{"formula": "rock-salt PbS", "sg": "Fm-3m", "case": "(001) surface, 17.5 Å film", "xc": "DFT-LDA", "mean nearest-neighbour distance [Å]": 2.765, "film thickness measured between the outermost atomic centers [Å]": 14.51, "shortest interatomic contact [Å]": 2.732}